DFT results

Formula, Symmetry, Theory, Mean net atomic charge of Cu from Bader analysis [e], Mean net atomic charge of C from Bader analysis [e], Mean net atomic charge of N from Bader analysis [e], Mean net atomic charge of H from Bader analysis [e], Mean net atomic charge of Cl from Bader analysis [e]
C₁₁H₉ClCuN₉, P2₁/m, r2SCAN+rVV10, 0.99, 0.49, -0.73, 0.09, -0.64